{"compound": "BiMgO2F", "space_group": "P4mm", "method": "r2SCAN+rVV10", "√⟨u_c²⟩ of F at 298 K [Å]": 0.097, "root mean square atomic displacement (F, ⊥ c, 298 K) [Å]": 0.151}